First-principles data

1. ScGaO3 in R-3: HSE06+D3 computed min. direct gap 6.40 eV, computed E_g (with SOC) 6.31 eV, density ρ 5.20 g/cm3, signed distance to the hull of all other phases (positive above) 52 meV per atom
2. InGa2AlAs4 in Pmn21: HSE06 computed min. direct gap 1.42 eV